Calculations on the complex formed by O-site N and Zn-site Al in IGZO (space group P2/m, no. 10) (Ga and Zn ordered in rows, charge +1, spin 1/2, on the O site with 2 Ga and 2 Zn at a mean 2.03 Å, about Cs symmetry, nucleus: Zn with 4 O at 1.93 to 2.03 Å, 2.55 Å from the atom with the most spin) with PBEsol on HSE06 geometries yield a C<sub>Q</sub>(⁶⁷Zn) of 8.82 MHz and a net unpaired spin inside the atomic Voronoi polyhedron of 0.027 electrons.
Calculations on the first transition state in the aqueous cleavage of the Si-N bond of Si(OSiH3)2(OH)-NHSiH3 (a cluster model of silicon oxynitride) by acid hydrolysis with H3O⁺ (3 further explicit waters, etchant at 1 mol/L, associative path; at this point: Si-O forms) with ωB97M-V/SMD//B3LYP-D4 yield a Wiberg bond order between the central Si and the leaving N of 0.51, an IAO partial charge of the central Si of 1.89 e, a q<sub>IAO</sub>(leaving N) of -0.94 e and a Wiberg bond index (WBI) for the incipient Si–O bond of 0.18.